Calculated properties

formula; system; functional; remark; ΔBE(Co 2p3/2) vs. the substrate peak [eV]
bare (0001)-oriented cobalt surface; "surface Co atom (bonded to 9 Co, and to Si and Cl of the adsorbate; 0.2 Å above the adsorbate-free surface's top heavy atom) beside reacted SiCl4 (split into Cl2Si (on Co) and 2 × Cl (on Co)), areal coverage of 1.19 per square nanometer"; PBEsol ΔSCF on r²SCAN+rVV10 geometries; "its lab check passed, but had no case like this; other products may be lower; about the mean of a spin-split line"; -0.19
clean Si-Co-Si trilayer-terminated CoSi2(111); "surface Co atom (bonded to 7 Si, and to Si of the adsorbate; 0.5 Å below the adsorbate-free surface's top heavy atom) beside reacted SiH2Cl2 (split into ClH2Si (on Co and Si) and Cl (on Co and Si)), areal coverage of 0.91 per square nanometer"; PBEsol ΔSCF on r²SCAN+rVV10 geometries; "its lab check passed, but had no case like this; other products may be lower"; 0.30